Calculated properties

Compound  Symmetry  System  Theory  Remark  Result  expt.
SbTeSe3  P-1  -  r2SCAN+rVV10  -  shear modulus 7 GPa; Young's modulus 19 GPa  -
B20 RuGe  P2_13  -  r2SCAN0  -  electronic permittivity 19.80; lowest optical vibration at Γ 136 cm⁻¹; highest vibration at Γ, with the longitudinal shift 352 cm⁻¹  -
Zn4CdTe4S  I-4  -  HSE06  -  calculated least direct gap 2.17 eV  -
CdInSbTe  R3m  -  r2SCAN+rVV10  -  lattice thermal conductivity in its best direction at 300 K by the Boltzmann equation in r2SCAN 5.47 W/(m K)  -
SnScTh  I4/mmm  -  r2SCAN  the magnetic order is undecided  net magnetic moment 0.00 μB/atom  -
VRh3  Pm-3m  -  r2SCAN  -  density 11.11 g/cm³; energy above competing phases 9 meV/atom; cohesive energy 5.66 eV/atom; states at Fermi level 0.52 per eV per atom  -
BaCu2SnSe4 (BCTSe)  Ama2  -  HSE06  -  calculated least direct gap 1.54 eV  band gap = 1.8 eV
rocksalt indium(III) nitride  -  -  r2SCAN  -  formation energy 0.07 eV/atom  InN (P63mc): formation enthalpy = -4.8 kcal/mol, or -0.104 eV/atom (298 K)
AuRh3La4  Pmm2  (1 1 0) slab  r2SCAN  perhaps lowered by a distortion  surface energy 0.79 J/m2  -
SrGe2  Pnma  -  r2SCAN  -  lattice thermal conductivity along a at 300 K by the Boltzmann equation in r2SCAN 0.99 W/(m K); lattice thermal conductivity along b at 300 K by the Boltzmann equation in r2SCAN 1.24 W/(m K); lattice thermal conductivity along c at 300 K by the Boltzmann equation in r2SCAN 1.13 W/(m K); free path beyond which half of the heat is carried at 300 K by the Boltzmann equation in r2SCAN 22.7 nm; mean lattice thermal conductivity with one isotope of each element at 300 K by the Boltzmann equation in r2SCAN 1.13 W/(m K); share of the heat-carrying phonons' scattering that is by four-phonon collisions at 300 K by the Boltzmann equation in r2SCAN 8.5 %  -
NiCoMg  Imma  -  r2SCAN  -  density 5.98 g/cm³; energy above competing phases 28 meV/atom; cohesive energy 3.75 eV/atom; states at Fermi level 0.52 per eV per atom  -
Zr2CoAl8  P4/mmm  -  r2SCAN  -  net magnetic moment 0.00 μB/atom  -
GaLaSe2  Pm  -  r2SCAN  -  lattice thermal conductivity along a at 300 K by the Boltzmann equation in r2SCAN 3.05 W/(m K); lattice thermal conductivity along b at 300 K by the Boltzmann equation in r2SCAN 3.05 W/(m K); lattice thermal conductivity along c at 300 K by the Boltzmann equation in r2SCAN 3.57 W/(m K); free path beyond which half of the heat is carried at 300 K by the Boltzmann equation in r2SCAN 25.0 nm; mean lattice thermal conductivity with one isotope of each element at 300 K by the Boltzmann equation in r2SCAN 3.21 W/(m K); share of the heat-carrying phonons' scattering that is by four-phonon collisions at 300 K by the Boltzmann equation in r2SCAN 5.9 %  -
AlN (aluminium nitride)  F-43m  (3 3 1) slab  r2SCAN+rVV10  may be polar  surface energy 3.50 J/m2  -
chalcopyrite zinc germanium diarsenide  -  temperature: 300  Boltzmann equation in r2SCAN  -  mean lattice thermal conductivity at 300 K by the Boltzmann equation in r2SCAN 19.57 W/(m K); lattice thermal conductivity in its worst direction at 300 K by the Boltzmann equation in r2SCAN 19.31 W/(m K); ratio of the best direction's lattice thermal conductivity to the worst's at 300 K by the Boltzmann equation in r2SCAN 1.04; mean width of the phonons, as a share of their frequency, at 300 K by the Boltzmann equation in r2SCAN 0.69 %; share of the lattice thermal conductivity that is tunnelling between modes at 300 K by the Boltzmann equation in r2SCAN 1.22 %  thermal conductivity = 0.11 W/(cm K) (300 K)
Sn4Mn4La3  Immm  (0 1 1) slab  r2SCAN  -  work function 3.06 eV  -